Relaxed structures from a DFT study of Mg on Al's site next to a vacancy of Al in Al2O3 (R-3c)

They can include metastable forms and reference structures, such as a clean host or a free molecule. Learned potentials proposed many of the starting structures, and made any amorphous part.

A periodic cell (Al74MgO114, charge -2, net moment 2 μB), relaxed in DD-r2SCAN (32.2% exact exchange):
189
Lattice="4.7188 10.8976 -4.2966 7.0782 -9.5354 -4.2966 -11.797 -1.3622 -4.2966" pbc="T T T"
O -0.723 -1.486 -11.817
O 1.635 0.097 -11.846
O -0.908 1.368 -11.706
Al 0.022 -0.038 -10.984
Al 0.002 2.738 -10.767
Al 0.009 -2.731 -10.507
Al -2.382 1.328 -10.502
Al 2.417 1.362 -10.514
O 0.735 1.268 -9.772
O -1.632 2.845 -9.794
O 0.879 4.075 -9.846
O -1.61 -5.337 -9.698
O -3.814 -4.099 -9.662
O 0.924 -4.087 -9.68
O -1.638 -2.836 -9.675
O 3.081 -2.828 -9.667
O -3.994 -1.259 -9.656
O 0.724 -1.255 -9.682
O 5.448 -1.249 -9.659
O 3.283 -0.013 -9.67
O -4 1.246 -9.663
O 5.448 1.253 -9.659
O 3.134 2.806 -9.714
O -3.806 4.091 -9.687
O -1.451 -0.005 -9.64
O -1.641 5.358 -9.641
Al 0.012 -5.447 -8.839
Al -2.342 -1.36 -8.813
Al 2.342 -1.354 -8.838
Al 7.084 -1.359 -8.817
Al -4.687 2.742 -8.833
Al 4.696 2.746 -8.826
Al -2.368 6.798 -8.805
Al -4.755 -5.464 -8.74
Al -2.361 -4.084 -8.37
Al 2.367 -4.083 -8.368
Al -4.717 0 -8.358
Al 4.725 -0.001 -8.36
Al 9.437 0.025 -8.356
Al -0.025 0.14 -8.368
Al -2.2 4.026 -8.368
Mg 2.279 4.085 -8.391
Al -4.713 8.185 -8.371
O -3.269 -5.436 -7.574
O -0.711 -4.178 -7.556
O 8.704 3.98 -7.551
O -0.909 -9.552 -7.534
O -3.091 -8.274 -7.458
O -0.709 -6.688 -7.545
O 1.45 -5.44 -7.531
O -5.455 -4.175 -7.503
O 3.996 -4.188 -7.514
O -3.085 -2.616 -7.517
O 1.637 -2.614 -7.525
O 6.362 -2.613 -7.499
O -5.642 -1.355 -7.513
O 3.804 -1.367 -7.516
O 8.53 -1.356 -7.511
O -0.914 -1.35 -7.525
O -3.099 -0.121 -7.509
O 1.636 -0.103 -7.54
O 6.358 -0.12 -7.51
O 4.006 1.442 -7.503
O -5.43 1.47 -7.519
O 8.721 1.467 -7.5
O -3.251 2.717 -7.543
O 6.19 2.702 -7.524
O -5.432 3.977 -7.524
O 4.071 3.951 -7.495
O -7.798 5.549 -7.527
O -3.065 5.552 -7.519
O 1.599 5.667 -7.497
O -5.627 6.807 -7.529
O -0.918 6.842 -7.495
O -3.087 8.064 -7.515
O -5.456 -6.678 -7.449
O -0.747 1.413 -7.395
O -0.737 4.04 -7.4
O 1.51 2.651 -7.341
Al -7.13 -6.805 -6.698
Al -2.328 -6.775 -6.673
Al 2.362 -6.809 -6.686
Al -4.723 -2.705 -6.67
Al -0.014 -2.708 -6.701
Al 4.726 -2.724 -6.679
Al 9.44 -2.717 -6.681
Al -7.05 1.344 -6.683
Al -2.365 1.345 -6.67
Al 7.085 1.353 -6.687
Al -4.694 5.448 -6.703
Al 4.717 5.431 -6.706
Al 0.002 5.464 -6.672
Al -2.351 9.536 -6.686
Al 2.413 1.253 -6.605
Al -9.333 2.721 -6.279
Al -0.081 2.719 -6.3
Al 2.368 -9.516 -6.186
Al -4.743 -5.411 -6.175
Al 0.006 -5.434 -6.219
Al 4.714 -5.448 -6.217
Al -7.102 -1.367 -6.186
Al -2.36 -1.363 -6.202
Al 2.351 -1.397 -6.213
Al 7.082 -1.371 -6.195
Al -4.707 2.73 -6.216
Al 4.738 2.736 -6.227
Al -2.355 6.808 -6.201
Al 2.346 6.816 -6.218
Al 7.071 6.809 -6.208
O 5.573 -6.797 -5.488
O 7.839 -5.434 -5.503
O 3.1 -8.054 -5.375
O 0.92 -6.805 -5.383
O -1.624 -5.495 -5.449
O 3.071 -5.544 -5.387
O -8.716 -3.978 -5.373
O -4 -3.955 -5.369
O 0.727 -3.967 -5.383
O -6.174 -2.72 -5.359
O -1.448 -2.723 -5.373
O 3.273 -2.731 -5.37
O -8.731 -1.468 -5.373
O -4.007 -1.464 -5.371
O 0.716 -1.477 -5.384
O 5.44 -1.47 -5.362
O -6.362 0.11 -5.374
O 3.09 0.068 -5.359
O -8.539 1.373 -5.359
O -3.821 1.359 -5.377
O 5.631 1.36 -5.366
O -6.351 2.612 -5.386
O 3.083 2.598 -5.387
O -3.99 4.205 -5.382
O 0.732 4.189 -5.378
O 5.463 4.196 -5.358
O 3.271 5.44 -5.37
O 5.438 6.696 -5.377
O 3.079 8.285 -5.369
O 0.915 9.544 -5.358
O 5.445 -3.975 -5.35
O -1.672 0.083 -5.334
O 0.923 1.344 -5.337
O -1.661 2.608 -5.346
O -1.451 5.481 -5.32
O 0.727 6.711 -5.335
Al 2.343 4.065 -4.567
Al 4.845 -8.074 -4.527
Al -2.357 -4.103 -4.532
Al 2.352 -4.096 -4.535
Al -9.571 0.045 -4.529
Al -4.723 0.007 -4.523
Al -0.015 0.002 -4.543
Al 4.721 0.003 -4.519
Al -2.352 4.085 -4.534
Al 4.715 8.169 -4.539
Al 2.368 -6.833 -4.081
Al -0.006 -2.726 -4.068
Al 4.71 -2.717 -4.058
Al -7.099 1.351 -4.056
Al -2.363 1.371 -4.053
Al -0.005 5.44 -4.058
Al 4.732 5.444 -4.081
Al -4.715 -2.717 -4.046
Al 2.317 1.359 -4.021
O 1.449 -0.046 -3.251
O -3.116 2.852 -3.263
O 1.643 -5.342 -3.233
O -0.906 -4.087 -3.227
O 3.795 -4.071 -3.227
O -3.079 -2.788 -3.222
O 1.633 -2.84 -3.228
O -0.724 -1.265 -3.218
O 3.995 -1.253 -3.216
O -5.44 -1.244 -3.219
O -3.283 0.014 -3.209
O -0.735 1.225 -3.242
O -5.453 1.255 -3.226
O 3.984 1.253 -3.223
O 1.644 2.852 -3.221
O -0.894 4.09 -3.209
O 3.833 4.07 -3.244
O 1.638 5.333 -3.205
Al 2.355 -1.368 -2.384
Al -2.356 -1.345 -2.379
Al -0.05 2.654 -2.292
Al 0.01 -0.011 -1.923
O 0.761 1.433 -1.205
O 0.91 -1.383 -1.084
O -1.619 -0.1 -1.052

A periodic cell (Al74MgO114, charge -3, net moment 1 μB), relaxed in DD-r2SCAN (32.2% exact exchange):
189
Lattice="4.7188 10.8976 -4.2966 7.0782 -9.5354 -4.2966 -11.797 -1.3622 -4.2966" pbc="T T T"
O -0.721 -1.483 -11.819
O 1.64 0.091 -11.836
O -0.911 1.364 -11.7
Al 0.025 -0.039 -10.982
Al 0.003 2.739 -10.768
Al 0.006 -2.732 -10.509
Al -2.384 1.327 -10.497
Al 2.417 1.362 -10.508
O 0.731 1.262 -9.762
O -1.635 2.839 -9.785
O 0.877 4.079 -9.847
O -1.613 -5.328 -9.699
O -3.802 -4.095 -9.671
O 0.923 -4.087 -9.68
O -1.635 -2.829 -9.677
O 3.08 -2.827 -9.669
O -3.996 -1.258 -9.654
O 0.723 -1.258 -9.68
O 5.446 -1.249 -9.659
O 3.284 -0.015 -9.665
O -4.003 1.245 -9.657
O 5.448 1.251 -9.655
O 3.137 2.804 -9.703
O -3.808 4.09 -9.685
O -1.454 -0.006 -9.636
O -1.638 5.356 -9.643
Al -4.697 -5.605 -8.826
Al 0 -5.447 -8.843
Al -2.344 -1.363 -8.811
Al 2.341 -1.355 -8.835
Al 7.084 -1.363 -8.815
Al -4.69 2.742 -8.827
Al 4.696 2.745 -8.821
Al -2.364 6.795 -8.809
Al -2.377 -4.09 -8.38
Al 2.363 -4.086 -8.369
Al -4.722 0.003 -8.351
Al 4.725 -0.004 -8.357
Al 9.437 0.024 -8.355
Al -0.027 0.143 -8.365
Al -2.197 4.025 -8.369
Mg 2.277 4.085 -8.392
Al -4.712 8.188 -8.375
O -3.265 -5.436 -7.563
O -0.715 -4.176 -7.556
O -0.903 -9.556 -7.527
O -0.711 -6.69 -7.542
O 1.444 -5.44 -7.53
O -5.444 -4.181 -7.503
O 3.983 -4.183 -7.516
O -3.083 -2.612 -7.518
O 1.633 -2.613 -7.526
O 6.362 -2.613 -7.501
O -5.64 -1.357 -7.512
O 3.804 -1.37 -7.515
O 8.531 -1.35 -7.515
O -0.915 -1.346 -7.522
O -3.1 -0.118 -7.505
O 1.636 -0.103 -7.538
O 6.357 -0.121 -7.509
O 4.007 1.44 -7.499
O -5.44 1.473 -7.514
O 8.718 1.465 -7.496
O -3.253 2.717 -7.541
O 6.189 2.701 -7.521
O -5.433 3.978 -7.522
O 4.073 3.951 -7.494
O 8.697 3.976 -7.543
O -7.791 5.557 -7.529
O -3.066 5.551 -7.52
O 1.599 5.668 -7.499
O -5.624 6.808 -7.53
O -0.918 6.842 -7.499
O -3.085 8.063 -7.514
O -3.081 -8.296 -7.427
O -5.465 -6.693 -7.439
O -0.749 1.414 -7.39
O -0.737 4.04 -7.398
O 1.511 2.651 -7.341
Al -7.127 -6.808 -6.694
Al -2.334 -6.776 -6.677
Al 2.357 -6.809 -6.685
Al -4.723 -2.716 -6.678
Al -0.017 -2.709 -6.701
Al 4.727 -2.732 -6.674
Al 9.437 -2.727 -6.692
Al -2.366 1.349 -6.66
Al 7.081 1.349 -6.681
Al -7.081 1.362 -6.677
Al -4.694 5.448 -6.703
Al 4.715 5.432 -6.702
Al 0.002 5.465 -6.667
Al -2.35 9.535 -6.685
Al 2.412 1.254 -6.599
Al -0.078 2.721 -6.293
Al 2.367 -9.517 -6.186
Al 4.715 -5.452 -6.226
Al -4.74 -5.406 -6.216
Al 0.003 -5.434 -6.222
Al -7.099 -1.363 -6.185
Al -2.361 -1.36 -6.2
Al 2.352 -1.399 -6.209
Al 7.088 -1.381 -6.188
Al -9.438 2.727 -6.232
Al -4.711 2.727 -6.212
Al 4.735 2.737 -6.222
Al -2.355 6.808 -6.203
Al 2.345 6.813 -6.218
Al 7.073 6.808 -6.209
O 5.546 -6.802 -5.48
O 7.853 -5.491 -5.488
O 3.092 -8.057 -5.37
O 0.917 -6.806 -5.381
O -1.621 -5.497 -5.446
O 3.066 -5.546 -5.387
O -8.713 -3.981 -5.374
O -3.999 -3.954 -5.37
O 0.728 -3.966 -5.384
O 5.441 -3.982 -5.354
O -6.173 -2.719 -5.357
O -1.449 -2.723 -5.374
O 3.274 -2.731 -5.37
O -8.727 -1.471 -5.372
O -4.007 -1.463 -5.37
O 0.714 -1.475 -5.383
O 5.443 -1.472 -5.363
O -6.357 0.11 -5.372
O 3.092 0.066 -5.361
O -8.529 1.367 -5.358
O -3.821 1.36 -5.375
O 5.629 1.358 -5.363
O -6.35 2.616 -5.38
O 3.084 2.601 -5.387
O -3.99 4.206 -5.383
O 0.734 4.188 -5.384
O 5.465 4.194 -5.355
O 3.282 5.441 -5.385
O 0.72 6.718 -5.35
O 5.442 6.696 -5.377
O 3.079 8.282 -5.37
O 0.912 9.543 -5.358
O -1.671 0.084 -5.327
O 0.925 1.342 -5.341
O -1.664 2.606 -5.347
O -1.452 5.486 -5.326
Al 4.839 -8.079 -4.523
Al -2.359 -4.104 -4.534
Al 2.357 -4.094 -4.536
Al -4.72 0.01 -4.523
Al -0.014 0.012 -4.532
Al 4.719 -0.005 -4.516
Al -9.578 0.06 -4.525
Al -2.345 4.089 -4.53
Al 2.345 4.077 -4.542
Al 4.718 8.168 -4.541
Al 2.367 -6.833 -4.08
Al -4.714 -2.718 -4.051
Al -0.004 -2.724 -4.069
Al 4.745 -2.736 -4.058
Al -7.103 1.348 -4.06
Al 4.724 5.439 -4.074
Al -2.345 1.379 -4.033
Al 2.313 1.368 -4.015
Al 0.002 5.43 -4.045
O 1.455 -0.051 -3.258
O -3.128 2.85 -3.264
O 1.668 5.367 -3.274
O 1.642 -5.342 -3.232
O -0.905 -4.084 -3.23
O 3.796 -4.076 -3.227
O -3.077 -2.786 -3.225
O 1.634 -2.841 -3.229
O -0.725 -1.265 -3.217
O 4.003 -1.261 -3.218
O -5.437 -1.245 -3.217
O -3.282 0.017 -3.206
O -0.723 1.236 -3.224
O 3.984 1.25 -3.223
O -5.456 1.254 -3.224
O 1.649 2.848 -3.23
O -0.927 4.093 -3.231
O 3.82 4.081 -3.233
Al 2.36 -1.367 -2.386
Al -2.357 -1.345 -2.377
Al -0.003 2.724 -2.184
Al 0.005 -0.004 -1.929
O 0.759 1.392 -1.186
O 0.911 -1.389 -1.088
O -1.626 -0.105 -1.049

A periodic cell (Al74MgO114, charge -1, net moment 1 μB), relaxed in r2SCAN:
189
Lattice="4.7594 10.9914 -4.332 7.1392 -9.6175 -4.332 -11.8986 -1.3739 -4.332" pbc="T T T"
O -0.731 -1.477 -11.906
O 1.649 0.113 -11.92
O -0.915 1.373 -11.913
Al 0.011 0.013 -11.074
Al 0.005 -2.753 -10.6
Al -2.357 1.383 -10.563
Al 2.379 1.387 -10.584
O -1.652 -5.375 -9.751
O 0.918 -4.123 -9.755
O 3.12 -2.867 -9.765
O -1.648 -2.849 -9.75
O 0.75 -1.28 -9.771
O 5.497 -1.268 -9.752
O 3.316 -0.001 -9.77
O 3.162 2.877 -9.817
O 0.95 4.149 -9.794
O -1.668 5.391 -9.791
O -3.844 -4.102 -9.739
O -4.018 -1.251 -9.735
O -1.431 0.02 -9.693
O -4.021 1.261 -9.741
O 0.721 1.262 -9.718
O 5.496 1.256 -9.747
O -1.61 2.812 -9.691
O -3.829 4.107 -9.747
Al -4.767 -5.484 -8.906
Al -0.003 -5.497 -8.913
Al -2.368 -1.365 -8.885
Al 2.42 -1.39 -8.926
Al 7.133 -1.369 -8.891
Al -4.755 2.735 -8.899
Al 4.771 2.746 -8.916
Al -2.388 6.856 -8.917
Al 0.097 2.839 -8.791
Al 2.433 4.15 -8.456
Al -4.762 -8.237 -8.433
Al -2.379 -4.116 -8.426
Al 2.382 -4.132 -8.427
Al 0.075 -0.086 -8.448
Al -4.742 -0.002 -8.399
Al 4.764 0.007 -8.423
Al 9.52 0.004 -8.418
Al -2.367 4.098 -8.423
Al -4.761 8.244 -8.44
O 1.714 -0.156 -7.654
O 1.588 2.77 -7.75
O -0.75 4.037 -7.69
O -0.927 -9.625 -7.599
O -3.113 -8.359 -7.594
O -5.494 -6.76 -7.584
O -0.731 -6.751 -7.602
O -3.301 -5.484 -7.596
O 1.452 -5.497 -7.581
O -5.493 -4.231 -7.591
O -0.729 -4.235 -7.589
O 4.023 -4.229 -7.581
O 1.656 -2.652 -7.592
O -3.105 -2.632 -7.577
O 6.407 -2.623 -7.572
O -5.642 -1.394 -7.582
O -0.907 -1.404 -7.59
O 3.862 -1.389 -7.605
O 8.595 -1.36 -7.574
O -3.067 -0.083 -7.561
O 6.415 -0.102 -7.575
O -5.472 1.49 -7.577
O 4.041 1.495 -7.604
O 8.805 1.486 -7.563
O -3.275 2.723 -7.565
O 6.229 2.752 -7.58
O -5.48 4.005 -7.586
O 4.068 4.03 -7.606
O 8.804 4.014 -7.563
O -7.864 5.611 -7.583
O -3.115 5.599 -7.597
O 1.654 5.606 -7.591
O -0.926 6.849 -7.588
O -5.68 6.867 -7.592
O -3.111 8.13 -7.595
O -0.463 1.272 -7.217
Al -2.382 -6.867 -6.76
Al 2.323 1.44 -6.812
Al -0.037 5.378 -6.787
Al -7.133 -6.861 -6.735
Al 2.36 -6.869 -6.717
Al -4.762 -2.756 -6.738
Al 0.005 -2.762 -6.742
Al 4.751 -2.746 -6.74
Al 9.521 -2.728 -6.735
Al -7.121 1.376 -6.731
Al 7.142 1.389 -6.727
Al -4.753 5.492 -6.746
Al 4.767 5.495 -6.738
Al -2.385 9.614 -6.747
Al -2.338 1.413 -6.603
Al -4.763 -5.499 -6.265
Al 0.002 -5.496 -6.266
Al 4.741 -5.493 -6.256
Al -7.125 -1.364 -6.268
Al -2.402 -1.385 -6.251
Al 2.375 -1.356 -6.28
Al 4.73 2.743 -6.27
Al -9.546 2.765 -6.266
Al -2.361 6.858 -6.27
Al 2.372 6.852 -6.265
Al 7.144 6.867 -6.258
Al 2.378 -9.614 -6.244
Al 7.134 -1.356 -6.242
Al -4.748 2.739 -6.248
O 0.465 1.241 -6.015
O 3.051 0.133 -5.479
O 3.042 2.662 -5.492
O 3.106 -8.135 -5.386
O 0.928 -6.863 -5.416
O 5.676 -6.871 -5.415
O -1.638 -5.59 -5.427
O 3.103 -5.598 -5.392
O 7.853 -5.593 -5.402
O -8.799 -4.008 -5.427
O -4.039 -4.015 -5.421
O 0.726 -4.018 -5.416
O 5.48 -4.001 -5.416
O -6.23 -2.756 -5.421
O -1.47 -2.763 -5.42
O 3.292 -2.738 -5.422
O -8.808 -1.48 -5.445
O -4.046 -1.503 -5.404
O 0.707 -1.503 -5.437
O 5.475 -1.468 -5.417
O -6.41 0.109 -5.383
O -1.744 0.057 -5.353
O -8.61 1.378 -5.435
O -3.9 1.353 -5.389
O 5.678 1.382 -5.423
O -6.414 2.638 -5.421
O -4.047 4.239 -5.411
O 5.486 4.223 -5.413
O 0.798 4.424 -5.386
O -1.46 5.491 -5.419
O 3.312 5.499 -5.413
O 0.736 6.756 -5.415
O 5.494 6.756 -5.414
O 3.1 8.347 -5.41
O 0.918 9.613 -5.404
O -1.812 2.605 -5.328
Al 4.763 -8.244 -4.562
Al -2.392 -4.123 -4.576
Al 2.376 -4.112 -4.573
Al -9.524 0.003 -4.586
Al -4.772 -0.019 -4.554
Al -0.089 -0.044 -4.604
Al 4.722 0.029 -4.592
Al -2.373 4.113 -4.59
Al 2.406 4.102 -4.568
Al 4.756 8.242 -4.58
Al 2.388 -6.865 -4.075
Al -4.774 -2.766 -4.087
Al -0.014 -2.759 -4.095
Al 4.751 -2.733 -4.096
Al -7.14 1.37 -4.089
Al -0.014 5.514 -4.055
Al 4.765 5.493 -4.093
Al -2.421 1.404 -4.045
Mg 2.438 1.387 -3.983
O 3.833 -4.114 -3.253
O 1.638 -2.867 -3.256
O -0.778 -1.293 -3.255
O 4.011 -1.25 -3.27
O 1.352 -0.06 -3.293
O -0.734 1.264 -3.277
O 1.579 2.966 -3.266
O 3.839 4.115 -3.259
O 1.657 -5.383 -3.239
O -0.924 -4.127 -3.247
O -3.124 -2.868 -3.245
O -5.493 -1.276 -3.243
O -3.325 0.002 -3.216
O -5.505 1.261 -3.222
O 4.168 1.253 -3.217
O -3.144 2.867 -3.184
O -0.942 4.138 -3.241
O 1.651 5.432 -3.223
Al -2.4 -1.386 -2.402
Al 2.353 -1.364 -2.438
Al -0.019 2.759 -2.429
Al -0.011 -0.005 -1.953
O 0.909 -1.376 -1.087
O -1.654 -0.111 -1.084
O 0.726 1.488 -1.107

A periodic cell (Al74MgO114, charge -3, net moment 1 μB), relaxed in r2SCAN:
189
Lattice="4.7594 10.9914 -4.332 7.1392 -9.6175 -4.332 -11.8986 -1.3739 -4.332" pbc="T T T"
O -0.727 -1.497 -11.917
O 1.654 0.091 -11.937
O -0.919 1.375 -11.797
Al 0.026 -0.04 -11.077
Al 0.003 2.762 -10.856
Al 0.007 -2.756 -10.593
Al -2.403 1.337 -10.582
Al 2.438 1.374 -10.592
O -1.649 2.863 -9.866
O 0.882 4.113 -9.927
O -1.627 -5.374 -9.779
O 0.932 -4.124 -9.759
O -1.648 -2.854 -9.757
O 0.731 -1.27 -9.762
O 0.737 1.27 -9.846
O 3.161 2.826 -9.781
O -3.841 4.125 -9.767
O -3.835 -4.13 -9.749
O 3.106 -2.852 -9.749
O -4.031 -1.268 -9.732
O 5.493 -1.258 -9.738
O -1.466 -0.007 -9.714
O 3.312 -0.015 -9.745
O -4.037 1.256 -9.736
O 5.495 1.263 -9.735
O -1.652 5.401 -9.72
Al -4.737 -5.655 -8.9
Al 0 -5.494 -8.917
Al -2.363 -1.374 -8.885
Al 2.361 -1.368 -8.911
Al 7.145 -1.373 -8.889
Al -4.729 2.766 -8.903
Al 4.735 2.77 -8.898
Al -2.384 6.854 -8.883
Al -2.398 -4.125 -8.447
Al 2.384 -4.122 -8.436
Al -4.761 0.003 -8.418
Al 4.765 -0.003 -8.424
Al 9.518 0.025 -8.422
Al -0.024 0.144 -8.436
Al -2.211 4.06 -8.436
Mg 2.28 4.099 -8.443
Al -4.753 8.258 -8.443
O -0.911 -9.638 -7.588
O -0.718 -6.748 -7.603
O -3.293 -5.483 -7.625
O 1.456 -5.488 -7.593
O -5.491 -4.217 -7.564
O -0.722 -4.213 -7.618
O 4.018 -4.219 -7.577
O -3.11 -2.634 -7.58
O 1.648 -2.637 -7.588
O 6.417 -2.634 -7.561
O -5.69 -1.367 -7.575
O -0.922 -1.359 -7.584
O 3.837 -1.381 -7.577
O 8.604 -1.361 -7.576
O -3.124 -0.116 -7.566
O 1.649 -0.11 -7.603
O 6.412 -0.121 -7.57
O -5.486 1.486 -7.576
O 4.042 1.454 -7.561
O 8.793 1.477 -7.557
O -3.278 2.741 -7.605
O 6.244 2.724 -7.583
O -5.479 4.012 -7.585
O 4.112 3.985 -7.558
O 8.773 4.01 -7.607
O -7.858 5.605 -7.591
O -3.091 5.599 -7.583
O 1.611 5.716 -7.56
O -5.671 6.866 -7.592
O -0.927 6.901 -7.561
O -3.112 8.133 -7.576
O -3.107 -8.367 -7.488
O -5.513 -6.751 -7.501
O -0.75 1.423 -7.45
O -0.738 4.074 -7.458
O 1.526 2.673 -7.371
Al -7.19 -6.867 -6.752
Al -0.017 -2.733 -6.759
Al -4.733 5.495 -6.761
Al 4.755 5.479 -6.761
Al 2.378 -6.868 -6.744
Al -2.354 -6.834 -6.728
Al 4.767 -2.755 -6.731
Al -4.764 -2.739 -6.734
Al 9.519 -2.749 -6.748
Al 2.422 1.271 -6.669
Al -7.143 1.374 -6.735
Al -2.383 1.365 -6.714
Al 7.144 1.36 -6.738
Al 0.002 5.514 -6.721
Al -2.37 9.617 -6.742
Al -4.783 -5.453 -6.265
Al 0.001 -5.482 -6.269
Al 4.755 -5.498 -6.276
Al 2.372 -1.409 -6.259
Al -0.056 2.745 -6.349
Al -9.52 2.751 -6.279
Al -4.752 2.751 -6.262
Al 4.78 2.762 -6.279
Al -2.376 6.868 -6.252
Al 2.364 6.873 -6.268
Al 7.134 6.866 -6.259
Al 2.387 -9.599 -6.236
Al -7.161 -1.376 -6.235
Al -2.381 -1.372 -6.249
Al 7.149 -1.393 -6.236
O 5.595 -6.859 -5.525
O -1.636 -5.55 -5.487
O 7.92 -5.54 -5.532
O 3.119 -8.126 -5.415
O 0.925 -6.865 -5.427
O 3.093 -5.593 -5.432
O -8.788 -4.015 -5.419
O -4.034 -3.989 -5.414
O 0.733 -4.002 -5.428
O 5.488 -4.016 -5.397
O 3.302 -2.754 -5.414
O -6.227 -2.742 -5.401
O -1.462 -2.748 -5.418
O -8.801 -1.484 -5.417
O -4.041 -1.476 -5.415
O 0.72 -1.49 -5.427
O 5.489 -1.484 -5.407
O -6.413 0.111 -5.418
O -1.685 0.084 -5.371
O 3.117 0.072 -5.41
O 0.932 1.347 -5.375
O -8.604 1.379 -5.401
O -3.852 1.373 -5.42
O 5.677 1.372 -5.408
O -6.406 2.638 -5.425
O -1.671 2.628 -5.394
O 3.111 2.633 -5.43
O -4.023 4.242 -5.428
O 0.736 4.232 -5.418
O 5.512 4.23 -5.399
O -1.466 5.535 -5.37
O 3.31 5.489 -5.429
O 0.725 6.779 -5.393
O 5.489 6.753 -5.422
O 3.105 8.354 -5.415
O 0.92 9.627 -5.402
Al 4.882 -8.146 -4.563
Al -2.379 -4.146 -4.573
Al 2.377 -4.129 -4.576
Al -4.761 0.011 -4.563
Al -0.015 0.009 -4.569
Al 4.757 -0.003 -4.558
Al -9.663 0.061 -4.563
Al -2.362 4.122 -4.572
Al 2.361 4.12 -4.577
Al 4.759 8.238 -4.581
Al 2.387 -6.891 -4.113
Al 4.786 -2.759 -4.089
Al -4.754 -2.742 -4.082
Al -0.006 -2.749 -4.102
Al -7.165 1.36 -4.092
Al -2.363 1.392 -4.065
Al -0.001 5.48 -4.074
Al 4.765 5.486 -4.108
Al 2.325 1.376 -4.046
O 1.656 -5.389 -3.26
O -0.914 -4.12 -3.257
O 3.829 -4.111 -3.255
O 1.648 -2.867 -3.256
O -3.105 -2.81 -3.251
O 1.466 -0.055 -3.282
O -5.503 1.265 -3.252
O 4.016 1.264 -3.255
O -3.154 2.875 -3.293
O 1.663 2.873 -3.256
O -0.935 4.129 -3.257
O 3.853 4.116 -3.261
O 1.681 5.415 -3.298
O -5.484 -1.255 -3.244
O -0.732 -1.277 -3.244
O 4.036 -1.27 -3.247
O -3.31 0.017 -3.233
O -0.73 1.245 -3.248
Al -2.378 -1.357 -2.399
Al 2.381 -1.38 -2.407
Al -0.004 2.747 -2.202
Al 0.005 -0.004 -1.941
O 0.764 1.405 -1.196
O 0.919 -1.401 -1.097
O -1.64 -0.105 -1.056
